Calculated properties

Task: estimate the RPBE-D3//r2SCAN+rVV10 result for F$_2$ adsorbed on α-cristobalite SiO$_2$(101) with 2.4 × 10¹⁴ OSiMe3 and 2.4 × 10¹⁴ OH per cm² (undissociated, 0.61 molecules/nm²) (remark: not checked against measurements; one of several forms of this termination; at best metastable, as a reacted form is lower in r2SCAN+rVV10).
Answer: adsorption energy (negative if bound) -0.15 eV